## V2O5 (Pmmn), +2% uniaxial strain along [100]
LDA results
distance from O to its farthest first-shell neighbor: 1.995 Å
mean transverse strain ε_trans: -0.710 %

## HfVO4 (P2_1/c, #14), under uniaxial strain of -0.8% in the [010] direction
PBEsol results
distance from O to its farthest first-shell neighbor: 2.097 Å
mean transverse strain ε_trans: 0.320 %

## Ta3NbO10 (Pm, #6), at 20 GPa
PBEsol results
distance from O to its farthest first-shell neighbor: 2.148 Å
volumetric change: -7.748 %

## BaSrZr2O6 (Amm2, #38), +2.4% equibiaxial strain in (100)
PBE results
distance from O to its farthest first-shell neighbor: 2.235 Å
strain perpendicular to the (100) plane: -1.308 %

## ScTaO2 (Pnnm, #58)
PBEsol results
distance from O to its farthest first-shell neighbor: 2.245 Å

## HfTaGeO6 (Imm2, #44), at 15 GPa
r2SCAN results
distance from O to its farthest first-shell neighbor: 2.505 Å
volumetric change: -5.564 %

## Pb2ZrHfO6 (Pmm2, #25), under uniaxial strain of +1.6% in the [001] direction
PBE results
distance from O to its farthest first-shell neighbor: 2.110 Å
mean transverse strain ε_trans: -0.443 %

## Sr2Ti2O3Se3 (Cmmm, #65)
PBE results
distance from O to its farthest first-shell neighbor: 1.953 Å

## GeSiN2O (P2_1, #4), -2% equibiaxial strain in (100)
PBE results
remark: doubtful
distance from O to its farthest first-shell neighbor: 1.774 Å

## TaNbW2O8 (Cmm2), -2% biaxial strain in the (010) plane
r2SCAN results
distance from O to its farthest first-shell neighbor: 2.085 Å
strain perpendicular to the (010) plane: 0.787 %

## theta-Al2O3, at 10 GPa
PBEsol results
distance from O to its farthest first-shell neighbor: 1.963 Å
volumetric change: -4.790 %

## InGaAl2O6 (Cm, #8), +1.5% equibiaxial strain in (010)
PBEsol results
distance from O to its farthest first-shell neighbor: 2.205 Å
strain perpendicular to the (010) plane: -0.830 %

## CdSnSiGeO7 (P1, #1), under uniaxial strain of +2.4% in the [010] direction
r2SCAN results
distance from O to its farthest first-shell neighbor: 1.769 Å
mean transverse strain ε_trans: -0.881 %

## HfZrO4 (Cmmm), -1% biaxial strain in the (001) plane
PBEsol results
distance from O to its farthest first-shell neighbor: 2.092 Å
strain perpendicular to the (001) plane: 0.671 %

## HfZrTiSiO8 (P2, #3), +1% equibiaxial strain in (100)
r2SCAN results
distance from O to its farthest first-shell neighbor: 2.366 Å
strain perpendicular to the (100) plane: -1.141 %

## WMoO6 (Cmmm, #65), at 15 GPa
r2SCAN results
distance from O to its farthest first-shell neighbor: 1.874 Å
volumetric change: -7.051 %